compound, symmetry, system, theory, remark, surface energy σ [J/m^2]
tetragonal CdO3Zn2, #119, "(100) face, 8.3 Å thin film", HSE06 hybrid DFT, -, 0.90
Ta2CN, Cmc21, "(110) surface, 8.2 Å film", rev-vdW-DF2, doubtful: it includes the strain energy of another functional's geometry, 3.18
orthorhombic O3SnSr, #63, "(110) face, 12.2 Å thin film", r2SCAN meta-GGA, -, 1.21
monoclinic Ag3Au4Sn2, #12, "(100) face, 17.5 Å thin film", SG4, doubtful: it includes the strain energy of another functional's geometry, 0.89
orthorhombic Au3Pt, #47, "(110) face, 4.6 Å thin film", PET-OMat-S (machine-learned potential), -, 0.90
MgHgSe2, Cm, "(010) surface, 8.6 Å film", HSE06 hybrid DFT, -, 0.30
monoclinic AlAsGa2Se3, #8, "(010) face, 5.8 Å thin film", PET-OMAD-S (machine-learned potential), doubtful: the cell's symmetry or starting geometry may have kept it from a lower structure, 0.54
orthorhombic CCrN2Ti2, #71, "(001) face, 13.3 Å thin film", optB88-vdW, doubtful: it includes the strain energy of another functional's geometry, 2.90
tetragonal Ru3Ti2Zr, #123, "(110) face, 4.4 Å thin film", DFT (PBEsol), -, 2.39
Pd5Ni, P4/mmm, "(101) surface, 7.9 Å film", WC, doubtful: it includes the strain energy of another functional's geometry, 2.12
tetragonal Co2NbV, #123, "(110) face, 3.9 Å thin film", r2SCAN meta-GGA, doubtful: it includes the strain energy of another functional's geometry, 2.50
hexagonal CSSc2, #194, "(11-20) face, 3.4 Å thin film", r2SCAN meta-GGA, -, 1.36
cubic CoGeNiZn, #216, "(110) face, 6.0 Å thin film", BEEF-vdW, doubtful: it includes the strain energy of another functional's geometry, 1.09
tetragonal Pd4RhY5, #123, "(110) face, 7.3 Å thin film", r2SCAN meta-GGA, -, 1.16
Cd3Hg2S2Te3, Cm, "(010) surface, 6.6 Å film", MS1, doubtful: it includes the strain energy of another functional's geometry, 0.21
Ir2CoPt, P4mm, "(110) surface, 5.7 Å film", vdW-DF2, doubtful: it includes the strain energy of another functional's geometry, 1.78
tetragonal CaCuGa2Pt, #119, "(100) face, 4.1 Å thin film", r2SCAN+SOC, doubtful: it includes the strain energy of another functional's geometry, 1.01
rhombohedral Cs3F6Ga, #148, "(11-20) face, 6.7 Å thin film", HSE06 hybrid DFT, -, 0.20
tetragonal Ag2Au3, #139, "(110) face, 4.0 Å thin film", HSE06 hybrid DFT, doubtful: it includes the strain energy of another functional's geometry, 0.96
rhombohedral AuNi2PtSc4, #166, "(10-10) face, 5.3 Å thin film", HSE03, doubtful: it includes the strain energy of another functional's geometry, 1.40
hexagonal AgAl2PtTi2, #187, "(11-20) face, 8.8 Å thin film", EAM (force field), -, 1.14
monoclinic C2Ta2Ti, #15, "(110) face, 4.4 Å thin film", HSE06 hybrid DFT, doubtful: it includes the strain energy of another functional's geometry, 3.40
orthorhombic O8Ti3V, #71, "(010) face, 9.7 Å thin film", DFT (PBEsol), -, 0.78
orthorhombic CsGaHg2Se4, #23, "(001) face, 4.6 Å thin film", SG4, doubtful: it includes the strain energy of another functional's geometry, 0.09